r²SCAN+rVV10 gives the reaction O-H* + CrCp2 → O-Cr(C5H5)* + CpH (first ligand exchange) on α-cristobalite SiO₂(101) with 4.9 Q3 silanols (single Si-OH) per nm² (slab model with a 1.63 nm² lateral cell) a ZPE shift of the forward reaction barrier, from the adsorbed state of -0.04 eV, a ZPE correction to the transition state energy, referenced to the separated reactants of -0.02 eV, a zero-point vibrational contribution to ΔE_ads in the pre-reaction state of 0.02 eV and a zero-point vibrational contribution to the energy of reaction, from isolated reactants to isolated products of -0.05 eV.
r²SCAN+rVV10 gives the reaction SiH3Cl(g) → SiH2Cl* + H* (dissociative adsorption) at the two atoms of one dimer (bare Ge and bare Ge) on otherwise Cl-terminated Ge(001)-(2×1) (slab model with a 2.56 nm² lateral cell) a ZPE shift of the forward reaction barrier, from the adsorbed state of -0.05 eV, a ZPE correction to the transition state energy, referenced to the separated reactants of -0.03 eV, a zero-point vibrational contribution to ΔE_ads in the pre-reaction state of 0.02 eV and a ΔE_ZPE of the product state, referenced to the separated reactants of 0.03 eV.
r²SCAN+rVV10 predicts that the reaction O-H* + TiCl4 → O-TiCl3* + HCl (first ligand exchange) on GaN(0001) with θ(OH) = 0.75 and θ(H₂O) = 0.25 per top-layer Ga atom (slab model with a 1.05 nm² lateral cell) (remark: other bonds change too; the polar slab has an unscreened field; the saddle may be that of another motion) has a ZPE shift of the forward reaction barrier, from the adsorbed state of -0.03 eV and a ZPE correction to the transition state energy, referenced to the separated reactants of -0.01 eV.
r²SCAN+rVV10 predicts that the reaction O-H* + O-La(OH)2* → (O)2La(OH)* + H2O (condensation; following O-H* + LaCp3 → O-La(C5H5)2* + CpH and then O-La(C5H5)2* + H2O → O-La(C5H5)(OH)* + CpH and then O-La(C5H5)(OH)* + H2O → O-La(OH)2* + CpH; the grafted La is bonded to one O and two OH of the surface) on α-Al₂O₃(0001) bearing 15.3 bridging OH per nm² (hydroxylated) (simulation box cross-sectional area: 1.37 nm2) has a zero-point-energy contribution to the activation barrier of -0.06 eV and a zero-point energy correction to ΔE, products separated of -0.06 eV.
r²SCAN+rVV10 gives the ligand transfer F* + SiCl(CH3)3 → Cl* + SiF(CH3)3, which hands Cl to a top Li atom (originally bonded to 5 F) on LiF(100) (1.18 nm² cell) a difference in zero-point energy between the transition state and the adsorbed state (TS minus adsorbed) of -0.02 eV, a ZPE correction to the transition-state energy (vs. separated reactants) of -0.02 eV and a change in zero-point energy on adsorption, before reaction of 0 eV.
r²SCAN+rVV10 gives the etch step *Zn + *OH + HF(g) + NH3(g) → *Zn-F + H2O(g) + NH3(g) (HF turning OH into H2O, with NH3 as the proton's relay, with its F going to Zn) on amorphous InGaZnO₄ surface with an OH density of 6.9 nm⁻² (periodic surface cell, 1.16 nm² in area) (remark: one patch of a glass that a learned potential made; the saddle covers only a later part of the step; the surface is metastable, as it has a lower form) a zero-point energy correction to the activation barrier, measured from the initial state of the path of -0.08 eV and a ZPE correction to the transition-state energy (vs. separated reactants) of 0.15 eV.
r²SCAN+rVV10 predicts that the etch step (*Si)3SiBr + NH3(g) → (*Si)3Si(NH2) + HBr(g) (NH3 replacing Br) on Si(111) with a monolayer of Br (one on each outermost Si atom) (simulation box with 1.15 nm² in-plane area) has a zero-point energy term ΔZPE in the reaction barrier from the adsorbed state of 0.12 eV, a zero-point energy correction to the TS energy with respect to the isolated reactants of 0.14 eV, a vibrational zero-point correction to ΔE_ads of the unreacted molecule of 0.03 eV and a vibrational zero-point energy of the separated products relative to that of the separated reactants of -0.10 eV.
r²SCAN+rVV10 gives the ligand transfer O* + GeF4 → O-GeF3* + F*, which hands F to a top Hf atom (originally bonded to 6 O) on adsorbate-free m-HfO₂(1̄11) (periodic surface cell, 1.31 nm² in area) (remark: the saddle covers only a later part of the step) a difference in zero-point energy between the transition state and the adsorbed state (TS minus adsorbed) of -0.03 eV and a ZPE correction to the transition-state energy (vs. separated reactants) of 0.04 eV.
r²SCAN+rVV10 predicts that the etch step O2(g) → 2 O (each on 1 Ti) (O2 breaking its O-O bond) on bare TiN(100) surface (periodic surface cell, 1.16 nm² in area) has a difference in zero-point energy between the transition state and the adsorbed state (TS minus adsorbed) of -0.05 eV, a ZPE correction to the transition-state energy (vs. separated reactants) of 0.01 eV, a change in zero-point energy on adsorption, before reaction of 0.06 eV and a zero-point contribution to the reaction energy, referenced to the separated reactants and taken to the product of 0.06 eV.
r²SCAN+rVV10 gives the reaction N-Zr(C5H5)(NH2)(NMe2)* + NH3 → N-Zr(C5H5)(NH2)2* + HNMe2 (co-reactant's ligand exchange; following N-H* + ZrCp(NMe2)3 → N-Zr(C5H5)(NMe2)2* + HNMe2 and then N-Zr(C5H5)(NMe2)2* + NH3 → N-Zr(C5H5)(NH2)(NMe2)* + HNMe2; the grafted Zr is bonded to one NH of the surface) on β-Si₃N₄(0001) surface with 6.0 NH₂/nm² and 6.0 NH/nm² (simulation box cross-sectional area: 1.50 nm2) a vibrational zero-point contribution to the energy barrier from the adsorbed state of -0.10 eV, a ZPE correction to the TS energy (relative to separated reactants) of -0.03 eV, a ΔZPE_ads (pre-reaction state) of 0.08 eV and a vibrational zero-point energy of the separated products relative to the separated reactants of 0.03 eV.
r²SCAN+rVV10 predicts that the reaction OH* + MeOH → OMe* + H2O (surface group's replacement) on hydroxylated anatase TiO₂(001) surface with a terminal OH density of 4.7 nm⁻² (slab model with a 1.28 nm² lateral cell) has a ZPE shift of the forward reaction barrier, from the adsorbed state of -0.10 eV, a ZPE correction to the transition state energy, referenced to the separated reactants of -0.03 eV, a zero-point vibrational contribution to ΔE_ads in the pre-reaction state of 0.07 eV and a zero-point vibrational contribution to the energy of reaction, from isolated reactants to isolated products of -0.04 eV.
r²SCAN+rVV10 predicts that the reaction Sb (adatom) + P (top layer) → Sb (top layer) + P (adatom) (an adatom's exchange into the top layer) on clean InP(110) (1.47 nm² cell) has a zero-point vibrational energy correction to the barrier height of -0.02 eV.
r²SCAN+rVV10 predicts that the reaction O-H* + O-GaEt2* → (O)2GaEt* + C2H6 (later ligand exchange; following O-H* + GaEt3 → O-GaEt2* + C2H6; the grafted Ga is bonded to one O and one OH of the surface) on hydroxylated rutile-phase SnO₂(110) bearing 4.7 terminal and 4.7 bridging OH groups per nm² (slab model with a 1.29 nm² lateral cell) (remark: other bonds change too; sensitive to the slab's thickness) has a zero-point vibrational energy correction to the barrier height of -0.11 eV and a zero-point vibrational energy (ZPVE) correction to the reaction energy for forming the separated products of -0.03 eV.
r²SCAN+rVV10 predicts that the reaction N-H* + AlH3(NEtMe2) → N-AlH2(NEtMe2)* + H2 (first ligand exchange) on AlN(101̄0) slab whose top Al atoms each carry one NH₂ and whose top N atoms each carry one H (simulation box cross-sectional area: 0.93 nm2) has a vibrational zero-point contribution to the energy barrier from the adsorbed state of -0.13 eV, a ZPE correction to the TS energy (relative to separated reactants) of -0.06 eV, a ΔZPE_ads (pre-reaction state) of 0.08 eV and a vibrational zero-point energy of the separated products relative to the separated reactants of -0.15 eV.
r²SCAN+rVV10 gives the etch step (*Ge)(*Si)(*SiH)GeH + H2O(g) → (*Ge)(*SiH)GeH(OH) + *SiH (H2O breaking the Ge-Si back bond) on Si₀.₅Ge₀.₅(100)-(2×1):H (one H per dimer atom) (reactive Ge (initial bond lengths to H, Si, Si, Ge of 1.54, 2.40, 2.46, 2.44 Å), scission of the 2.40 Å bond, 1.22 nm² supercell) (remark: one random arrangement of the alloy) a zero-point energy term ΔZPE in the reaction barrier from the adsorbed state of -0.07 eV, a zero-point energy correction to the TS energy with respect to the isolated reactants of -0.02 eV, a vibrational zero-point correction to ΔE_ads of the unreacted molecule of 0.05 eV and a vibrational zero-point correction to the product energy with respect to the infinitely separated reactants of -0.01 eV.
r²SCAN+rVV10 gives the etch step CH3F(g) → CH3 (on 1 O) + F (on 1 Ge) (CH3F breaking its C-F bond) on bare rutile GeO2(110) (1.07 nm² cell) (remark: sensitive to the slab's thickness) a zero-point energy term ΔZPE in the reaction barrier from the adsorbed state of -0.08 eV, a zero-point energy correction to the TS energy with respect to the isolated reactants of -0.02 eV, a vibrational zero-point correction to ΔE_ads of the unreacted molecule of 0.06 eV and a vibrational zero-point correction to the product energy with respect to the infinitely separated reactants of 0.07 eV.
r²SCAN+rVV10 predicts that the etch step *OH + *OH → *O + H2O(g) (H2O forming from OH and a neighbouring OH; once the site has reacted with 2 HCl) on pristine tetragonal SrTiO₃(001) with TiO₂ termination (periodic surface cell, 1.21 nm² in area) (remark: the initial surface may have a lower form) has a ΔE_ZPE for the activation barrier of -0.08 eV and a zero-point energy correction to the reaction energy, products separated of -0.11 eV.
r²SCAN+rVV10 predicts that the reaction PH2* → PH* + H* (decomposition of an adsorbed fragment; the group's H moves to a surface C atom that is bonded to its site) at the two atoms of one dimer (C-PH2 and bare C) on otherwise H-terminated diamond(001)-(2×1) surface (slab model with a 1.01 nm² lateral cell) has a zero-point vibrational energy correction to the barrier height of -0.09 eV and a zero-point correction to ΔE_rxn of 0.07 eV.
r²SCAN+rVV10 predicts that the reaction O-H* + SiH2Cl2 → O-SiH2Cl* + HCl (first ligand exchange) on hydroxylated β-Ga2O3(010), with 5.8 terminal OH and 5.8 bridging OH per nm² (1.37 nm² cell) (remark: other bonds change too) has a zero-point correction to the activation barrier (from an intermediate) of -0.16 eV, a ZPE correction to the TS energy (relative to separated reactants) of 0.03 eV and a vibrational zero-point energy of the separated products relative to the separated reactants of -0.11 eV.
r²SCAN+rVV10 predicts that the reaction NH2* + MeOH → OMe* + NH3 (surface group's replacement) on amorphous Si2N2O with 1.7 NH2, 3.4 OH and 3.4 NH per nm² (simulation box cross-sectional area: 1.18 nm2) (remark: a more strongly bound state lies off this path; one patch of a glass that a learned potential made; the gas binds more strongly elsewhere, from where a barrier would be higher) has a vibrational zero-point contribution to the energy barrier from the adsorbed state of -0.11 eV and a ΔZPE_ads (pre-reaction state) of 0.08 eV.
r²SCAN+rVV10 predicts that the ligand transfer F* + HI → I* + HF, which hands I to a top Al atom (originally bonded to 4 F and 2 O) on amorphous AlOF (1.39 nm² cell) (remark: one site of one small amorphous model; the starting site has a lower form) has a difference in zero-point energy between the transition state and the adsorbed state (TS minus adsorbed) of 0.03 eV, a ZPE correction to the transition-state energy (vs. separated reactants) of 0.07 eV, a change in zero-point energy on adsorption, before reaction of 0.05 eV and a difference in zero-point vibrational energy between the separated products and the separated reactants of 0.05 eV.
r²SCAN+rVV10 gives the ligand transfer F* + Si(CH3)4 → CH3* + SiF(CH3)3, which hands CH3 to the added Zr atom (originally bonded to 6 F) on β-ZrF₄(100) + 1 ZrF₄ unit (periodic surface cell, 1.54 nm² in area) a difference in zero-point energy between the transition state and the adsorbed state (TS minus adsorbed) of -0.01 eV, a ZPE correction to the transition-state energy (vs. separated reactants) of 0.00 eV, a change in zero-point energy on adsorption, before reaction of 0 eV and a difference in zero-point vibrational energy between the separated products and the separated reactants of -0.04 eV.
r²SCAN+rVV10 gives the ligand transfer F* + Hacac → acac* + HF, which hands acac to a top Al atom (originally bonded to 5 F) on α-AlF3(11-20) (1.39 nm² cell) (remark: the saddle may be that of another motion) a difference in zero-point energy between the transition state and the adsorbed state (TS minus adsorbed) of -0.01 eV and a ZPE correction to the transition-state energy (vs. separated reactants) of 0.01 eV.
r²SCAN+rVV10 gives the ligand transfer O* + Hacnac → O-H* + acnac* (acnac = 4-iminopent-2-en-2-olate), which hands acnac to a top Y atom (originally bonded to 5 O) on bare bixbyite-type Y₂O₃(111) (periodic surface cell, 1.94 nm² in area) a difference in zero-point energy between the transition state and the adsorbed state (TS minus adsorbed) of -0.11 eV, a ZPE correction to the transition-state energy (vs. separated reactants) of -0.09 eV and a change in zero-point energy on adsorption, before reaction of 0.01 eV.